Calculated properties

ZnMg₆O₇ [I4/mmm] by MACE-MPA-0 (machine-learned potential) → arithmetic mean of the Voigt and Reuss shear moduli 104.2 GPa, isotropic Young's modulus in the Voigt–Reuss–Hill (VRH) scheme 254.3 GPa, single-crystal elastic constant C11 305.6 GPa, single-crystal elastic constant C12 51.98 GPa, single-crystal elastic constant C13 98.78 GPa, single-crystal elastic constant C33 254.2 GPa
SnSi₇GeC [Cm] by MACE-MPA-0 (machine-learned potential) → arithmetic mean of the Voigt and Reuss shear moduli 34.32 GPa, isotropic Young's modulus in the Voigt–Reuss–Hill (VRH) scheme 88.50 GPa, highest Γ-point phonon frequency of the simulation cell 546.3 cm-1, ΔE_mix vs. Cm SnSi₈C and Cm SnGe₈C -9.644 meV atom⁻¹, Poisson's ratio from the Hill-averaged bulk and shear moduli 0.289, Vickers hardness HV from an empirical formula 5.182 GPa
IrMgGe [P4/nmm] by MACE-MPA-0 (machine-learned potential) → arithmetic mean of the Voigt and Reuss shear moduli 50.11 GPa, isotropic Young's modulus in the Voigt–Reuss–Hill (VRH) scheme 131.0 GPa, single-crystal elastic constant C11 196.5 GPa, single-crystal elastic constant C12 75.92 GPa, single-crystal elastic constant C13 68.86 GPa, single-crystal elastic constant C33 198.9 GPa
Pt₃PdTe₅Se₃ [R3] by LDA (remark: doubtful: differences from other cells or methods may come from unequal k-meshes, smearings or other settings) → arithmetic mean of the Voigt and Reuss shear moduli 34.11 GPa, isotropic Young's modulus in the Voigt–Reuss–Hill (VRH) scheme 93.18 GPa
Ag₆La₂Sr [P6/mmm] by PET-OMAD-S (machine-learned potential) (remark: doubtful: it relaxed to a cell whose proportions differ from the given one's by over 8%) → arithmetic mean of the Voigt and Reuss shear moduli 18.85 GPa, isotropic Young's modulus in the Voigt–Reuss–Hill (VRH) scheme 50.38 GPa, single-crystal elastic constant C11 101.9 GPa, single-crystal elastic constant C12 61.02 GPa, single-crystal elastic constant C13 38.22 GPa, single-crystal elastic constant C33 45.16 GPa
Ga2Al2N3P [R3m] by PET-OMat-S (machine-learned potential) → arithmetic mean of the Voigt and Reuss shear moduli 75.40 GPa, isotropic Young's modulus in the Voigt–Reuss–Hill (VRH) scheme 190.9 GPa, single-crystal elastic constant C11 242.4 GPa, single-crystal elastic constant C12 76.66 GPa, single-crystal elastic constant C13 71.80 GPa, single-crystal elastic constant C33 302.7 GPa
AlS [Pnnm] by PET-MAD-S 1.6 (machine-learned potential) → arithmetic mean of the Voigt and Reuss shear moduli 22.14 GPa, isotropic Young's modulus in the Voigt–Reuss–Hill (VRH) scheme 55.67 GPa, Poisson's ratio from the Hill-averaged bulk and shear moduli 0.257, vL (polycrystal) 5.623 km s⁻¹, vt (polycrystal) 3.215 km s⁻¹, elastic Debye temperature θD 374.6 K
In₈Cu₂AuAg [I4/mmm] by SevenNet-l3i5 (machine-learned potential) → arithmetic mean of the Voigt and Reuss shear moduli 10.76 GPa, isotropic Young's modulus in the Voigt–Reuss–Hill (VRH) scheme 30.23 GPa, highest Γ-point phonon frequency of the simulation cell 137.9 cm-1, ΔE_mix vs. P4/mmm AuCuIn₄ and P4/mmm AgCuIn₄ -0.788 meV atom⁻¹, Poisson's ratio from the Hill-averaged bulk and shear moduli 0.405, vL (polycrystal) 2.918 km s⁻¹
GaAlAu₂Zr₂ [P-4m2] by N12 → arithmetic mean of the Voigt and Reuss shear moduli 49.78 GPa, isotropic Young's modulus in the Voigt–Reuss–Hill (VRH) scheme 131.8 GPa, ΔE_mix vs. F-43m ZrAuGa and F-43m ZrAuAl 0.168 meV atom⁻¹, Poisson's ratio from the Hill-averaged bulk and shear moduli 0.323, vL (polycrystal) 4.545 km s⁻¹, vt (polycrystal) 2.323 km s⁻¹
Ni₁₂VSb₃ [P4/mmm] by MACE-MPA-0 (machine-learned potential) → arithmetic mean of the Voigt and Reuss shear moduli 72.24 GPa, isotropic Young's modulus in the Voigt–Reuss–Hill (VRH) scheme 189.7 GPa, single-crystal elastic constant C11 257.4 GPa, single-crystal elastic constant C12 128.2 GPa, single-crystal elastic constant C13 127.3 GPa, single-crystal elastic constant C33 239.3 GPa
CuAcTeO₆ [P312] by MACE-MPA-0 (machine-learned potential) → arithmetic mean of the Voigt and Reuss shear moduli 39.94 GPa, isotropic Young's modulus in the Voigt–Reuss–Hill (VRH) scheme 107.0 GPa, single-crystal elastic constant C11 187.0 GPa, single-crystal elastic constant C12 97.94 GPa, single-crystal elastic constant C13 72.87 GPa, single-crystal elastic constant C33 153.8 GPa
NiCu₃Ru₂W₂ [Fmmm] by MACE-MPA-0 (machine-learned potential) → arithmetic mean of the Voigt and Reuss shear moduli 85.38 GPa, isotropic Young's modulus in the Voigt–Reuss–Hill (VRH) scheme 229.9 GPa, highest Γ-point phonon frequency of the simulation cell 245.3 cm-1, ΔE_mix vs. P4/mmm WRuNi₂ and P4/mmm WRuCu₂ 9.635 meV atom⁻¹, Poisson's ratio from the Hill-averaged bulk and shear moduli 0.346, vL (polycrystal) 5.326 km s⁻¹
Ni₅Rh₄ [I4/mmm] by SevenNet-0 (machine-learned potential) → arithmetic mean of the Voigt and Reuss shear moduli 64.87 GPa, isotropic Young's modulus in the Voigt–Reuss–Hill (VRH) scheme 179.5 GPa, single-crystal elastic constant C11 390.4 GPa, single-crystal elastic constant C12 153.2 GPa, single-crystal elastic constant C13 232.5 GPa, single-crystal elastic constant C33 292.8 GPa
PdPtPTe3 [C2/m] by MACE-MPA-0 (machine-learned potential) → arithmetic mean of the Voigt and Reuss shear moduli 19.79 GPa, isotropic Young's modulus in the Voigt–Reuss–Hill (VRH) scheme 51.25 GPa, highest Γ-point phonon frequency of the simulation cell 250.1 cm-1, ΔE_mix vs. P-3m1 Pd₂PTe₃ and P-3m1 Pt₂PTe₃ 2.133 meV atom⁻¹, Poisson's ratio from the Hill-averaged bulk and shear moduli 0.295, vL (polycrystal) 2.898 km s⁻¹
NiZrGe [P4/nmm] by PET-OMat-S (machine-learned potential) → arithmetic mean of the Voigt and Reuss shear moduli 76.94 GPa, isotropic Young's modulus in the Voigt–Reuss–Hill (VRH) scheme 196.1 GPa, single-crystal elastic constant C11 215.7 GPa, single-crystal elastic constant C12 85.03 GPa, single-crystal elastic constant C13 116.7 GPa, single-crystal elastic constant C33 243.4 GPa
Na₄Sr₂SeS₃ [Cm] by SevenNet-0 (machine-learned potential) → arithmetic mean of the Voigt and Reuss shear moduli 18.10 GPa, isotropic Young's modulus in the Voigt–Reuss–Hill (VRH) scheme 46.09 GPa, highest Γ-point phonon frequency of the simulation cell 218.7 cm-1, ΔE_mix vs. P-3m1 SrNa₂S₂ and P-3m1 SrNa₂Se₂ 3.021 meV atom⁻¹, Poisson's ratio from the Hill-averaged bulk and shear moduli 0.274, vL (polycrystal) 4.527 km s⁻¹
Sr₄PSbCl₂ [P2/m] by r²SCAN → arithmetic mean of the Voigt and Reuss shear moduli 17.08 GPa, isotropic Young's modulus in the Voigt–Reuss–Hill (VRH) scheme 42.83 GPa, Poisson's ratio from the Hill-averaged bulk and shear moduli 0.254, vL (polycrystal) 3.761 km s⁻¹, vt (polycrystal) 2.161 km s⁻¹, elastic Debye temperature θD 223.7 K
ZnAg₂Pd₂ [I4/mmm] by PET-OMAD-S (machine-learned potential) → arithmetic mean of the Voigt and Reuss shear moduli 50.30 GPa, isotropic Young's modulus in the Voigt–Reuss–Hill (VRH) scheme 134.8 GPa, single-crystal elastic constant C11 197.5 GPa, single-crystal elastic constant C12 97.47 GPa, single-crystal elastic constant C13 126.8 GPa, single-crystal elastic constant C33 169.9 GPa
Zn₄CuAu₂ [R-3m] by PET-OMat-S (machine-learned potential) → arithmetic mean of the Voigt and Reuss shear moduli 9.92 GPa, isotropic Young's modulus in the Voigt–Reuss–Hill (VRH) scheme 28.76 GPa, single-crystal elastic constant C11 119.1 GPa, single-crystal elastic constant C12 101.4 GPa, single-crystal elastic constant C13 75.98 GPa, single-crystal elastic constant C33 119.0 GPa
Rh₂MnTi [P4/mmm] by SevenNet-l3i5 (machine-learned potential) → arithmetic mean of the Voigt and Reuss shear moduli 42.99 GPa, isotropic Young's modulus in the Voigt–Reuss–Hill (VRH) scheme 121.1 GPa, single-crystal elastic constant C11 259.1 GPa, single-crystal elastic constant C12 212.8 GPa, single-crystal elastic constant C13 201.3 GPa, single-crystal elastic constant C33 249.8 GPa
YSc5Ni2Zn4 [C2/m] by MACE-MPA-0 (machine-learned potential) → arithmetic mean of the Voigt and Reuss shear moduli 39.99 GPa, isotropic Young's modulus in the Voigt–Reuss–Hill (VRH) scheme 101.6 GPa, highest Γ-point phonon frequency of the simulation cell 188.7 cm-1, ΔE_mix vs. Cmmm Sc₃NiZn₂ and Cmmm Y₃NiZn₂ 12.37 meV atom⁻¹, Poisson's ratio from the Hill-averaged bulk and shear moduli 0.270, vL (polycrystal) 4.928 km s⁻¹
Ni₆Au₃Pd₂Mn [Pmm2] by MACE-MPA-0 (machine-learned potential) → arithmetic mean of the Voigt and Reuss shear moduli 30.85 GPa, isotropic Young's modulus in the Voigt–Reuss–Hill (VRH) scheme 86.83 GPa, highest Γ-point phonon frequency of the simulation cell 252.2 cm-1, ΔE_mix vs. Pmm2 MnPd₅Ni₆ and Pmm2 MnAu₅Ni₆ -4.786 meV atom⁻¹, Poisson's ratio from the Hill-averaged bulk and shear moduli 0.407, vL (polycrystal) 4.037 km s⁻¹
CuAg3Cd2Si2Te8 [C2] by PET-OMat-S (machine-learned potential) → arithmetic mean of the Voigt and Reuss shear moduli 15.42 GPa, isotropic Young's modulus in the Voigt–Reuss–Hill (VRH) scheme 41.13 GPa, highest Γ-point phonon frequency of the simulation cell 339.1 cm-1, ΔE_mix vs. I-42m Cu₂CdSiTe₄ and I-42m Ag₂CdSiTe₄ 3.483 meV atom⁻¹, Poisson's ratio from the Hill-averaged bulk and shear moduli 0.334, vL (polycrystal) 3.331 km s⁻¹
PbNbTa₇ [Imm2] by SevenNet-0 (machine-learned potential) → arithmetic mean of the Voigt and Reuss shear moduli 22.85 GPa, isotropic Young's modulus in the Voigt–Reuss–Hill (VRH) scheme 65.46 GPa, highest Γ-point phonon frequency of the simulation cell 140.1 cm-1, ΔE_mix vs. I4/mmm Nb₈Pb and I4/mmm Ta₈Pb -0.980 meV atom⁻¹, Poisson's ratio from the Hill-averaged bulk and shear moduli 0.432, vL (polycrystal) 3.528 km s⁻¹
AlInScN₃ [C2/c] by PET-OMat-S (machine-learned potential) → arithmetic mean of the Voigt and Reuss shear moduli 119.2 GPa, isotropic Young's modulus in the Voigt–Reuss–Hill (VRH) scheme 297.8 GPa, Poisson's ratio from the Hill-averaged bulk and shear moduli 0.249, vL (polycrystal) 7.894 km s⁻¹, vt (polycrystal) 4.566 km s⁻¹, elastic Debye temperature θD 677.0 K
Pd₁₃Rh₂ [P-1] by SevenNet-l3i5 (machine-learned potential) → arithmetic mean of the Voigt and Reuss shear moduli 56.55 GPa, isotropic Young's modulus in the Voigt–Reuss–Hill (VRH) scheme 153.1 GPa, Poisson's ratio from the Hill-averaged bulk and shear moduli 0.354, vL (polycrystal) 4.655 km s⁻¹, vt (polycrystal) 2.216 km s⁻¹, elastic Debye temperature θD 299.1 K
Ga₂Cu₂LaMg [P-3m1] by MACE-MPA-0 (machine-learned potential) → arithmetic mean of the Voigt and Reuss shear moduli 34.08 GPa, isotropic Young's modulus in the Voigt–Reuss–Hill (VRH) scheme 86.68 GPa, single-crystal elastic constant C11 127.5 GPa, single-crystal elastic constant C12 45.99 GPa, single-crystal elastic constant C13 34.20 GPa, single-crystal elastic constant C33 94.67 GPa
AlNi₄ [I4/m] by EAM (force field) → arithmetic mean of the Voigt and Reuss shear moduli 65.56 GPa, isotropic Young's modulus in the Voigt–Reuss–Hill (VRH) scheme 174.5 GPa, single-crystal elastic constant C11 240.7 GPa, single-crystal elastic constant C12 115.7 GPa, single-crystal elastic constant C13 155.9 GPa, single-crystal elastic constant C33 209.7 GPa
Nb₁₂VTaZr₂ [Imm2] by MACE-MPA-0 (machine-learned potential) → arithmetic mean of the Voigt and Reuss shear moduli 13.86 GPa, isotropic Young's modulus in the Voigt–Reuss–Hill (VRH) scheme 40.29 GPa, highest Γ-point phonon frequency of the simulation cell 190.7 cm-1, ΔE_mix vs. Amm2 ZrTaNb₆ and Amm2 ZrVNb₆ -0.995 meV atom⁻¹, Poisson's ratio from the Hill-averaged bulk and shear moduli 0.454, vL (polycrystal) 4.361 km s⁻¹
Ga₅Co₂Sr [Immm] by MACE-MPA-0 (machine-learned potential) → arithmetic mean of the Voigt and Reuss shear moduli 38.23 GPa, isotropic Young's modulus in the Voigt–Reuss–Hill (VRH) scheme 96.83 GPa, Poisson's ratio from the Hill-averaged bulk and shear moduli 0.267, vL (polycrystal) 4.315 km s⁻¹, vt (polycrystal) 2.434 km s⁻¹, elastic Debye temperature θD 308.6 K
Al₂GaPdRh₂Hf₃ [Amm2] by PET-MAD-S 1.6 (machine-learned potential) → arithmetic mean of the Voigt and Reuss shear moduli 67.05 GPa, isotropic Young's modulus in the Voigt–Reuss–Hill (VRH) scheme 175.5 GPa, Poisson's ratio from the Hill-averaged bulk and shear moduli 0.308, vL (polycrystal) 4.763 km s⁻¹, vt (polycrystal) 2.507 km s⁻¹, elastic Debye temperature θD 325.9 K
HgCd₃SeTe₃ [Cm] by PBEsol → arithmetic mean of the Voigt and Reuss shear moduli 13.91 GPa, isotropic Young's modulus in the Voigt–Reuss–Hill (VRH) scheme 37.70 GPa, Poisson's ratio from the Hill-averaged bulk and shear moduli 0.355, vL (polycrystal) 3.122 km s⁻¹, vt (polycrystal) 1.481 km s⁻¹, elastic Debye temperature θD 155.1 K